Calculations on Al3AsP2 [#156] with PET-OMat-S (machine-learned potential) yield a Voigt–Reuss–Hill shear modulus of 44.13 GPa, a modulus of elasticity (Hill average) of 111.1 GPa, an elastic constant C11 of 143.6 GPa, an elastic constant C12 of 47.72 GPa, an elastic constant C13 of 38.39 GPa and an elastic constant C33 of 153.5 GPa.
Calculations on BaSSe [#9] with PBE+D3 yield a Voigt–Reuss–Hill shear modulus of 12.60 GPa, a modulus of elasticity (Hill average) of 33.69 GPa, a largest normal-mode wavenumber at the simulation cell's Brillouin-zone center of 331.6 cm⁻¹, a formation energy referenced to the C2/c phases of BaS2 and BaSe2 of 20.02 meV atom⁻¹, a Hill-averaged Poisson ratio of 0.337 and an isotropic aggregate VP of 3.413 km/s.
With PET-OMat-S (machine-learned potential), we obtain for C2SiTa [#186] a Voigt–Reuss–Hill shear modulus of 82.34 GPa, a modulus of elasticity (Hill average) of 215.8 GPa, an elastic constant C11 of 342.4 GPa, an elastic constant C12 of 122.2 GPa, an elastic constant C13 of 90.71 GPa and an elastic constant C33 of 419.9 GPa.
Calculations on intermetallic CoPt3Cu2 [#156] with MACE-MPA-0 (machine-learned potential) yield a Voigt–Reuss–Hill shear modulus of 74.48 GPa, a modulus of elasticity (Hill average) of 199.3 GPa, an elastic constant C11 of 343.6 GPa, an elastic constant C12 of 158.8 GPa, an elastic constant C13 of 131.4 GPa and an elastic constant C33 of 317.9 GPa.